Computed values

Q: What does transition-state theory on optB88-vdW//r2SCAN+rVV10 give for the reaction C2H5O* + H2O → EtOH + OH* at a full inhibitor layer of ethanol (bound by EtOH + OH* → C2H5O* + H2O; 3.4 per nm²) on amorphous SiO2 surface with an OH density of 4.1 nm⁻² (lateral cell area 1.45 nm², under 10 Pa of gas) (remark: r2SCAN+rVV10 missed its lab check on layers' densities and losses; one patch of a glass that a learned potential made; the slab has a lower form)?
A: The E_A (Arrhenius) for volatile product desorption at 250 °C is 0.61 eV and the 250 °C desorption rate constant of the gaseous product, as log10(k/s⁻¹) is 10.4.